{"compound": "tetragonal UNI", "space_group": "No. 129", "system": "nanosheet, 1-layer", "method": "r2SCAN+D3(BJ)", "largest atomic spin magnetic moment [μ_B]": 1.619}
{"compound": "monoclinic RhMnCl6", "space_group": "No. 5", "method": "DFT (r2SCAN)", "largest atomic spin magnetic moment [μ_B]": 3.852}
{"compound": "NaFeGe2O6", "space_group": "C2/c", "system": "(001) surface, 7.9 Å film", "method": "DFT (PBEsol)", "remark": "not the ground state", "largest atomic spin magnetic moment [μ_B]": 3.714}
{"compound": "Co2V2O7", "space_group": "C2/m", "method": "r2SCAN+rVV10", "largest atomic spin magnetic moment [μ_B]": 2.632}
{"compound": "rhombohedral OsLiF6", "space_group": "No. 148", "method": "HISS", "largest atomic spin magnetic moment [μ_B]": 1.791}
{"compound": "rhombohedral Ni4BaO8", "space_group": "No. 166", "method": "hybrid DFT (HSE06)", "largest atomic spin magnetic moment [μ_B]": 1.726}
{"compound": "1T-PtS2", "system": "vanadium substituting for platinum, V doping level: 16.7%", "method": "r2SCAN+D3(BJ)", "largest atomic spin magnetic moment [μ_B]": 1.489}
{"compound": "monoclinic V2Sc2O7", "space_group": "No. 12", "method": "mBEEF", "largest atomic spin magnetic moment [μ_B]": 1.090}
{"compound": "rhombohedral MnTl2GeCl6", "space_group": "No. 148", "system": "(10-10) surface, slab thickness = 8.3 Å", "method": "DFT (PBEsol)", "remark": "not the ground state", "largest atomic spin magnetic moment [μ_B]": 4.215}
{"compound": "rhombohedral NdOF", "space_group": "R-3m", "method": "hybrid DFT (HSE06)", "largest atomic spin magnetic moment [μ_B]": 2.826}
{"compound": "monoclinic SnSi11", "space_group": "No. 6", "system": "neutral vacancy on the silicon sublattice (VSi) (site 8 of 11), 24-atom supercell", "method": "WC", "largest atomic spin magnetic moment [μ_B]": 0.017}
{"compound": "InMnI3", "system": "(110) film, about 8 Å thick (on the ordered crystal's own axes)", "method": "DFT (r2SCAN)", "remark": "not the ground state", "largest atomic spin magnetic moment [μ_B]": 4.402}
{"compound": "CsMnCl3", "space_group": "Pm-3m", "method": "MS0", "largest atomic spin magnetic moment [μ_B]": 4.475}
{"compound": "tetragonal Fe2CdO4", "space_group": "No. 141", "method": "WC", "largest atomic spin magnetic moment [μ_B]": 3.728}
{"compound": "monoclinic NiMnSe3S", "space_group": "No. 8", "method": "hybrid DFT (HSE06)", "remark": "doubtful", "largest atomic spin magnetic moment [μ_B]": 3.480}
{"compound": "orthorhombic VS", "space_group": "No. 62", "system": "(110) surface, slab thickness = 5.5 Å", "method": "hybrid DFT (HSE06)", "remark": "doubtful", "largest atomic spin magnetic moment [μ_B]": 2.591}
{"compound": "trigonal MnBaP2Se8", "space_group": "No. 147", "system": "(11-20) surface, slab thickness = 9.1 Å", "method": "HSE12s", "largest atomic spin magnetic moment [μ_B]": 4.227}
{"compound": "monoclinic CrSc2F8", "space_group": "No. 12", "system": "(110) surface, slab thickness = 10.2 Å", "method": "DFT (r2SCAN)", "largest atomic spin magnetic moment [μ_B]": 3.266}
{"compound": "K2NiO2", "system": "(110) film, about 11 Å thick, with Co for the outermost Ni", "method": "hybrid DFT (HSE06)", "remark": "doubtful: differences from other cells or methods may come from unequal k-meshes, smearings or other settings", "largest atomic spin magnetic moment [μ_B]": 2.427}
{"compound": "monoclinic Ni6AuPd5Co2", "space_group": "No. 5", "method": "hybrid DFT (HSE06)", "largest atomic spin magnetic moment [μ_B]": 2.333}
{"compound": "monoclinic Co3RbO6", "space_group": "No. 12", "system": "(010) surface, slab thickness = 8.4 Å", "method": "DFT (r2SCAN)", "largest atomic spin magnetic moment [μ_B]": 2.060}
{"compound": "tetragonal MnCu4Se4", "space_group": "No. 121", "method": "hybrid DFT (HSE06)", "largest atomic spin magnetic moment [μ_B]": 4.127}
{"compound": "monoclinic RhCa2F8", "space_group": "No. 12", "system": "(001) surface, slab thickness = 8.5 Å", "method": "r2SCAN+D3(BJ)", "largest atomic spin magnetic moment [μ_B]": 0.622}
{"compound": "α″-Fe8N", "method": "HSE12", "largest atomic spin magnetic moment [μ_B]": 3.023, "experimental value": "ordered moment = 2.8 μB (α'', powder, for Fe, 298 K, average over Fe sites, approximate, neutron diffraction)"}
{"compound": "monoclinic MnCa5Se6", "space_group": "No. 12", "method": "DFT (LDA)", "largest atomic spin magnetic moment [μ_B]": 4.738}
{"compound": "hexagonal Sn2GaFe3", "space_group": "No. 191", "method": "hybrid DFT (HSE06)", "remark": "doubtful", "largest atomic spin magnetic moment [μ_B]": 2.830}
{"compound": "GaCoSc2", "system": "thin (110)-oriented layer, thickness ~9 Å, Ru replacing the outermost Ga atoms", "method": "DFT (r2SCAN)", "remark": "doubtful", "largest atomic spin magnetic moment [μ_B]": 1.441}
{"compound": "trigonal MnLaSbO6", "space_group": "No. 149", "method": "hybrid DFT (HSE06)", "largest atomic spin magnetic moment [μ_B]": 2.759}
{"compound": "rhombohedral SnFe2ScO6", "space_group": "No. 146", "method": "HSE03", "largest atomic spin magnetic moment [μ_B]": 4.102}
{"compound": "triclinic Fe2B2O5", "space_group": "No. 2", "method": "hybrid DFT (HSE06)", "largest atomic spin magnetic moment [μ_B]": 3.575}
{"compound": "rhombohedral CaI2", "space_group": "No. 166", "system": "tellurium substituting for iodine (TeI), 1 out of 24", "method": "rVV10", "remark": "doubtful: differences from other cells or methods may come from unequal k-meshes, smearings or other settings", "largest atomic spin magnetic moment [μ_B]": 0.532}
{"compound": "V2TiSe6", "system": "nanosheet", "method": "HISS", "largest atomic spin magnetic moment [μ_B]": 1.745}